Simulation summary

HSE06 gives the point defect Ti_Al in Al4SiO8 (C2/m) (4i Wyckoff site with reduced coordinates (0.24, 0, 0.64)) a transition level ε(+/0) measured from the VBM of 3.17 eV, a transition level ε(+/0) measured down from the CBM of 3.46 eV, a transition level ε(0/−) measured from the VBM of 5.82 eV and a transition level ε(0/−) measured down from the CBM of 0.81 eV.

r²SCAN+rVV10 with HSE06 band edges predicts that the point defect Ga_Sn in MgGa2SnAs4 (I-42m) has a transition level ε(0/−) measured from the VBM of 0.03 eV and a transition level ε(0/−) measured down from the CBM of 1.14 eV.

HSE06 predicts that the point defect Li_Sr in BaSr4Au2O8 (I4/mmm) (remark: further charges may be stable) has a transition level ε(0/−) measured from the VBM of 0.37 eV and a transition level ε(0/−) measured down from the CBM of 2.64 eV.

r²SCAN+rVV10 with HSE06 band edges predicts that the point defect O_As in Ba2SrAs4 (Fdd2) (16b (0.09, 0.33, 1.0)) (remark: further charges may be stable) has a transition level ε(+/−) measured from the VBM of 0.68 eV and a transition level ε(+/−) measured down from the CBM of 0.50 eV.

DD-RSH-CAM gives the point defect F_O in Li2HPO3·H2O (P21/c) (4e Wyckoff site, (x, y, z) = (0.26, 0.14, 0.25)) a transition level ε(+/−) measured from the VBM of 5.95 eV and a transition level ε(+/−) measured down from the CBM of 4.90 eV.

r²SCAN+rVV10 with HSE06 band edges gives the point defect Ge_Te in Sc2GeTe4 (C2/m) (4i Wyckoff site with reduced coordinates (0.37, 0, 0.02)) (remark: further charges may be stable) a transition level ε(2+/0) measured from the VBM of 0.07 eV, a transition level ε(2+/0) measured down from the CBM of 0.73 eV, a transition level ε(0/−) measured from the VBM of 0.11 eV, a transition level ε(0/−) measured down from the CBM of 0.69 eV, a transition level ε(−/2−) measured from the VBM of 0.12 eV and a transition level ε(−/2−) measured down from the CBM of 0.68 eV.

HSE06 gives the point defect Fe_Ga in GaAl3N4 (Pm) a transition level ε(+/0) measured from the VBM of 0.41 eV, a transition level ε(+/0) measured down from the CBM of 4.52 eV, a transition level ε(0/−) measured from the VBM of 3.26 eV and a transition level ε(0/−) measured down from the CBM of 1.67 eV.

r²SCAN with HSE06 band edges predicts that the point defect Cr_Ga in quartz-type gallium arsenate has a transition level ε(0/−) measured from the VBM of 5.23 eV, a transition level ε(0/−) measured down from the CBM of 0.17 eV, a transition level ε(−/3−) measured from the VBM of 5.34 eV and a transition level ε(−/3−) measured down from the CBM of 0.06 eV.